Simulation summary

Task: estimate the DFT (r2SCAN) result for L12 Pt$_{3}$Ag.
Answer: net magnetization 0.00 μB per atom

Q: What does DFT (r2SCAN) give for Hf$_{2}$Al$_{4}$C$_{5}$ (space group R$\bar{3}$m)?
A: The net magnetization is 0.00 μB per atom.

Q: What does r2SCAN+U give for Sr$_{16}$Co$_{7}$PtMo$_{8}$O$_{48}$ (space group P$\bar{1}$)?
A: The net magnetization is 0.04 μB per atom.

Task: estimate the DFT (r2SCAN) result for NaPuO3 (space group Pnma).
Answer: net magnetization 0.60 μB per atom